Calculated properties

[HSE06 (relaxed in HSE06)] interstitial O in amorphous Ga-Zn oxide (Ga:Zn = 1:5), at a site where it rests at charge 0 as a peroxide ion, with O bonded to Zn at 1.90 Å, Zn at 1.97 Å, and O bonded to Zn at 2.07 Å, Zn at 2.08 Å (remark: a learned potential made the glass; not checked against measurements, and a related check on crystals missed; the RPA puts such levels lower in energy; one site in one model): (0/2−) level's depth below the conduction band minimum = 1.13 eV
[ωB97M-V//PBE0-D3(BJ)] the gas-phase reaction TiCl3(NSi2H6) → TiCl3 + NSi2H6, NSi2H6: disilylamido (remark: not checked against measurements; unsure, as CCSD(T) disagrees): bond dissociation energy at 298 K (as an enthalpy) = 345.4 kJ mol⁻¹, Gibbs free energy of reaction at 298 K and 1 bar = 287 kJ mol⁻¹, Gibbs free energy of reaction at 500 K and 1 bar = 248 kJ mol⁻¹, Gibbs free energy of reaction at 700 K and 1 bar = 211 kJ mol⁻¹